Simulation summary

PBE+D3(BJ) run on 3R-MoSe2 (space group R3m), -2% biaxial strain in the (0001) plane finished: lowest optical phonon at the zone centre (negative if imaginary) = 169.9 cm⁻¹
PET-OMat-S (machine-learned potential) run on Pb2CGe (space group P63mc, hexagonal) finished: lowest optical phonon at the zone centre (negative if imaginary) = 21.62 cm⁻¹
PBE+D3(BJ) run on gallium phosphide (GaP), +4.5% shear, axes [110] and [001] finished: lowest optical phonon at the zone centre (negative if imaginary) = 353.2 cm⁻¹
SevenNet-0+D3(BJ) (machine-learned potential) run on ordered Mg2ZrSn0.5Si0.5N4 (space group P1, triclinic) finished: lowest optical phonon at the zone centre (negative if imaginary) = 119.1 cm⁻¹
PET-OMAD-S (machine-learned potential) run on intermetallic ZnTiIr2 (space group Fm-3m, cubic), (111) biaxial strain, ε = -0.8% finished: lowest optical phonon at the zone centre (negative if imaginary) = 166.6 cm⁻¹
PET-OMat-S (machine-learned potential) run on indium gallium aluminum phosphide (InGaAlP3) (space group P3m1, trigonal) finished: lowest optical phonon at the zone centre (negative if imaginary) = 58.14 cm⁻¹
PET-OMat-S (machine-learned potential) run on gallium aluminum arsenide (Ga2AlAs3) (space group Imm2, orthorhombic), (001) biaxial strain, ε = +0.8% finished: lowest optical phonon at the zone centre (negative if imaginary) = 76.90 cm⁻¹
DFT-LDA run on TlInS2-II (space group R-3m), +2.25% shear strain between [0001] and [11-20] finished: lowest optical phonon at the zone centre (negative if imaginary) = 44.56 cm⁻¹